First-principles data

HSE06 predicts that interstitial molybdenum in α-SnO (space group P4/nmm, no. 129) (remark: an unsure finite-size correction; a lower state may be missing; less sure for a partly filled d or f shell; a charge may not be stable; this method missed its lab check) has a transition level above valence band (+2/+1) of 0.04 eV and a transition level below conduction band (+2/+1) of 0.30 eV.

r²SCAN gives magnesium at the zinc position next to silicon at the gallium position in indium gallium zinc oxide InGaZnO4 (space group P2/m, no. 10) (Ga and Zn ordered in rows, charge +1, C1 symmetry, local vibrational mode: the highest of 4, mainly a stretch of O-Si) (remark: its lab check passed, but had no case like this) an isotope shift of the harmonic wavenumber (³⁰Si in place of ²⁸Si at the defect's Si) of -12.3 cm-1 and an isotope shift of the harmonic wavenumber (¹⁸O in place of ¹⁶O at an O 1.63 Å from the defect's Si) of -25.3 cm-1.

rev-vdW-DF2 gives dissociation of adsorbed CH3CHC into CH2CHC* and H* on Si-terminated Mo3Si(110) (remark: this method missed its lab check) an activation barrier from the adsorbed reactant of 1.09 eV.

scalar-relativistic ωB97M-V gives a two-atom system of uncharged Ne and Co in free space (lowest electronic state found, relative to the separated-atom limit) (remark: not checked against measurements) an interaction energy (0.15 Å apart) of 9278.4 eV, an interaction energy (0.2 Å apart) of 5266.5 eV, an interaction energy (0.25 Å apart) of 3296.8 eV, an interaction energy (0.3 Å apart) of 2224.5 eV, an interaction energy (0.35 Å apart) of 1526.1 eV and an interaction energy (0.4 Å apart) of 1044.8 eV.

r2SCAN-D4/SMD//B3LYP-D4 gives H3PO4-assisted hydrolysis of the Si–O bond in Si(CH3)2(OH)-OSiH3 (a low-k organosilicate cluster model) in aqueous solution (associative attack at 1 molar etchant, with 3 more water molecules included explicitly) (remark: this method missed its lab check; the change with temperature is unreliable) a log10 of the Eyring rate per bond in s⁻¹ (80 °C, 1 mol/L of etchant) of -2.7 and a log10 of the Eyring rate per bond in s⁻¹ (160 °C, 1 mol/L of etchant) of -1.7.

r2SCAN on HSE06 geometries predicts that gallium at the tin position in cassiterite (SnO2) (charge +1, spin 1, about C2v symmetry) has a net spin on all the Ga atoms of -0.01 electrons, a net spin on all the O atoms of 2.05 electrons and a net spin on all the Sn atoms of -0.04 electrons.

transition-state theory on optB88-vdW//r2SCAN+rVV10 predicts that the reaction O-H* + Ru(tmm)(CO)3 → O-Ru(CO)3(tmm·H)* (Ru(tmm)(CO)3 = tricarbonyl(trimethylenemethane)ruthenium) at a full inhibitor layer of butanal (bound by butanal + H* → C4H9O*; 3.0 per nm²), less one molecule per cell, on hydroxylated ZrO2(-111) in the monoclinic phase, with 4.5 bridging OH/nm² (1.33 nm² supercell, gas pressure 10 Pa) (remark: not checked against measurements; from a constrained structure, not a true saddle; the true top may be higher; with estimated vibrations) has a Arrhenius activation energy of the reaction from the adsorbed state (250 °C) of 1.10 eV, a log10 of the rate constant of the reaction from the adsorbed state in s⁻¹ (250 °C) of 3.4, a log10 of the reverse rate constant in s⁻¹ (250 °C) of 6.4 and a log10 of the forward rate per site in s⁻¹, ignoring the reverse reaction (250 °C) of -0.4.

rev-vdW-DF2 predicts that the reaction SiH3SiH2SiH2* → SiH3SiH2* + SiH2* on Si-terminated tetragonal MoSi2(112) has a Si-Si distance in the transition state (breaking bond) of 2.41 Å, a magnitude of the transition state's imaginary frequency (rigid slab) of 84 cm-1, a net Bader charge on the adsorbate in the transition state of -0.01 e and a zero-point correction to the forward barrier of -0.02 eV.

r²SCAN predicts that Fe on C's site in C (space group Fd-3m) (net spin 0 μB at charge 0 and 1 μB at charge -1) (remark: from an extrapolated curve; such barriers missed their lab check, and real ones can be far lower) has a classical capture barrier from the configuration-coordinate curves (electron capture at charge 0) of 0.35 eV.

r²SCAN gives tungsten diffusing interstitially in hexagonal La2O3 (space group P-3m1, no. 164) (path: the lowest for long-range travel within one plane, charge +2) (remark: not checked against measurements) a migration barrier of 2.22 eV, a migration volume (positive if pressure raises the barrier) of 27.8 Å³, a slope of the migration barrier with tensile biaxial strain in the (001) plane of 26 meV/%, a slope of the migration barrier with tensile strain under uniaxial stress along [100] (minimum over orientations) of -117 meV/% and a slope of the migration barrier with tensile strain under uniaxial stress along [100] (maximum over orientations) of 81 meV/%.

ωB97M-V//ωB97X-D3(BJ) predicts that gaseous SnFI (name: fluoroiodotin) (remark: not checked against measurements; probably a little low, as the bonds to iodine come out too short) has a vertical electron affinity of 1.33 eV and an anion vertical detachment energy of 1.64 eV.

r2SCAN+rVV10 gives a neutral B atom on Ga's site in Ga-adatom-stabilized clean GaN(0001)-(2×2) surface (surface cell area 1.05 nm²) a mean length of the B atom's bonds to the host (in an adatom's place) of 2.03 Å, a mean length of the B atom's bonds to the host (in the top atomic layer (a site that bears an adatom)) of 1.53 Å, a mean length of the B atom's bonds to the host (in the top atomic layer (a threefold site)) of 1.53 Å, a mean length of the B atom's bonds to the host (in the third atomic layer) of 1.65 Å and a mean length of the B atom's bonds to the host (in the fifth atomic layer) of 1.66 Å.